First-principles data

crystal & theory & remark & result \\
\hline
a-Ta-Al-Hf-O (cation ratio Ta:Al:Hf = 65:27:8) & r²SCAN+rVV10 & a learned potential made the glass & volumetric mass density 6.78 g/cm3 \\
a-(Hf$_{0.53}$Ti$_{0.47}$)O$_2$ & r²SCAN+rVV10 & a learned potential made the glass & mass per unit volume 7.041 g/cm3; Young's modulus of elasticity 142.039 GPa; average number of nearest neighbors per cation 6.137; average bond distance 2.037 Å; formation energy relative to the pure elements -3.528 eV/atom \\
a-Si-Mg-Al-O (cation ratio Si:Mg:Al = 53:33:14) & a learned potential & - & density (d) 2.533 g/cm3; number of atoms per unit volume 75.869 atoms/nm³; coordination number averaged over all cations 4.267 \\
a-Ta-Nb-Hf-O (cation ratio Ta:Nb:Hf = 58:28:14) & r²SCAN+rVV10 & a learned potential made the glass & volumetric mass density 6.70 g/cm3 \\